Computed values

the aqueous oxidation of the Si-H bond of SiH(GeH3)(OH)-H (a cluster model of SiGe) by peracetic acid, 3 further explicit waters, etchant at 1 mol/L, multistep oxidation / ωB97M-V/C-PCM//B3LYP-D4 (remark: this method missed its lab check; the change with temperature is unreliable) / log10 of the Eyring rate per bond in s⁻¹ (80 °C, 1 mol/L of etchant): -4.8
H$_3$PO$_4$/H$_3$O⁺ pathway for Si–O cleavage of the SiO_xN_y model cluster Si(NH$_2$)$_2$(OH)-OSiH$_3$ in water, associative mechanism, 3 additional explicit waters, preformed etchant complex at 1 mol/L / ωB97M-V/C-PCM//B3LYP-D4 (remark: this method missed its lab check; the change with temperature is unreliable; probably overstates the barrier, as another protonated group would leave first) / log10 of the Eyring rate per bond in s⁻¹ (80 °C, 1 mol/L of preassociated etchant): 5.0 / log10 of the Eyring rate per bond in s⁻¹ (160 °C, 1 mol/L of preassociated etchant): 6.4
Si–O bond cleavage of Si(CH$_2$CH$_2$CF$_3$)(CH$_3$)$_2$–OSiH$_3$ by the F⁻ anion in aqueous solution (cluster model of a silylated oxide or low-k dielectric film), 1 M etchant, 3 more waters treated explicitly, associative channel / PBE0-D3(BJ)/SMD//B3LYP-D4 (remark: this method missed its lab check; the change with temperature is unreliable) / log10 of the Eyring rate per bond in s⁻¹ (80 °C, 1 mol/L of etchant): -3.1
the aqueous oxidation of the Si-Si bond of SiH-Si at a corner of a ten-atom cage cut from silicon and capped with H, as on a (111) face (a cluster model of silicon) by H2O2 with HF, 3 further explicit waters, etchant at 1 mol/L, its parts already together, one-step oxidation / PBE0-D3(BJ)/SMD//B3LYP-D4 (remark: this method missed its lab check; the change with temperature is unreliable) / log10 of the Eyring rate per bond in s⁻¹ (80 °C, 1 mol/L of preassociated etchant): -5.9
the aqueous cleavage of the Ge-Ge bond of Ge(OGeH3)(GeH3)2-GeH3 (a cluster model of germanium under its native oxide) by HF, 3 further explicit waters, etchant at 1 mol/L, direct path with no adduct / ωB97M-V/C-PCM//B3LYP-D4 (remark: this method missed its lab check; the change with temperature is unreliable; ωB97M-V's barriers for Ge and SiGe are far above those from measured etch rates) / log10 of the Eyring rate per bond in s⁻¹ (80 °C, 1 mol/L of etchant): -12.3
aqueous etching of the Hf–O linkage of the cluster Hf(OH)$_3$-OZr(OH)$_3$, a model of doped or mixed HfO$_2$, by H$_3$PO$_4$, 3 additional explicit waters, etchant concentration 1 mol/L, via initial coordination of the entering group to the metal / LC-ωPBE-D3(BJ)/SMD//B3LYP-D4 (remark: this method missed its lab check; the change with temperature is unreliable; the metal has fewer neighbors than in many solids, so may react far more easily than its film; the metal may hold too few waters; ωB97M-V's barriers on metals are below measured ones; forms with a further bridge, which can be much lower, were left out) / log10 of the Eyring rate per bond in s⁻¹ (80 °C, 1 mol/L of etchant): 3.8 / log10 of the Eyring rate per bond in s⁻¹ (160 °C, 1 mol/L of etchant): 5.4
hydrolysis of the Si–O bond in the SiO$_2$ cluster model Si(OSiH$_3$)F$_2$-OSiH$_3$ by H2O in aqueous solution, in neat water with 4 additional explicit waters, associative route / PBE0-D3(BJ)/SMD//B3LYP-D4 (remark: this method missed its lab check; the change with temperature is unreliable) / log10 of the Eyring rate per bond in s⁻¹ (80 °C, in pure water): 3.9 / log10 of the Eyring rate per bond in s⁻¹ (160 °C, in pure water): 3.7
the aqueous oxidation of the Si-Si bond of SiF-Si at a corner of a ten-atom cage cut from silicon and capped with H, as on a (111) face (a cluster model of silicon) by ClO⁻, 3 further explicit waters, etchant at 1 mol/L, multistep oxidation / r2SCAN-D4/SMD//B3LYP-D4 (remark: this method missed its lab check; the change with temperature is unreliable; the vibrations don't confirm a saddle; only the oxidant's O transfer was searched, and its Cl transfer may be much faster) / log10 of the Eyring rate per bond in s⁻¹ (80 °C, 1 mol/L of etchant): 4.9
hydrolysis of the Si–F bond in Si(SiH$_3$)$_3$–F (a cluster model of halogen-etched silicon) in aqueous solution, 1 additional explicit water molecule(s), neat water, direct mechanism without adduct / PBE0-D3(BJ)/SMD//B3LYP-D4 (remark: this method missed its lab check; the change with temperature is unreliable) / log10 of the Eyring rate per bond in s⁻¹ (80 °C, in pure water): -2.8 / log10 of the Eyring rate per bond in s⁻¹ (160 °C, in pure water): -1.3
acid hydrolysis of the Si-O bond of Si(CF$_3$)(OH)$_2$-OSiH$_3$ by H$_3$O⁺ in water (cluster model of a low-k film or silane monolayer), 1 M etchant, 3 more waters treated explicitly, associative channel / ωB97M-V/C-PCM//B3LYP-D4 (remark: this method missed its lab check; the change with temperature is unreliable; probably too high, as the hydronium must stay beside the bond) / log10 of the Eyring rate per bond in s⁻¹ (80 °C, 1 mol/L of etchant): -2.2 / log10 of the Eyring rate per bond in s⁻¹ (160 °C, 1 mol/L of etchant): -1.5
aqueous Ga(OH)F(H$_2$O)-NHGa(OH)$_2$(H$_2$O) + HF reaction (Ga–N cleavage, GaN cluster model), 3 additional explicit waters, etchant concentration 1 mol/L, via initial coordination of the entering group to the metal / r2SCAN-D4/SMD//B3LYP-D4 (remark: this method missed its lab check; the change with temperature is unreliable; the metal has fewer neighbors than in many solids, so may react far more easily than its film; the metal may hold too few waters; ωB97M-V's barriers on metals are below measured ones; forms with a further bridge, which can be much lower, were left out) / log10 of the Eyring rate per bond in s⁻¹ (80 °C, 1 mol/L of etchant): 3.1
the aqueous cleavage of the Si-O bond of Si(OSiH3)2F-OSiH3 (a cluster model of SiO2) by acetic acid, 3 further explicit waters, etchant at 1 mol/L, associative path / LC-ωPBE-D3(BJ)/SMD//B3LYP-D4 (remark: this method missed its lab check; the change with temperature is unreliable) / log10 of the Eyring rate per bond in s⁻¹ (80 °C, 1 mol/L of etchant): -0.7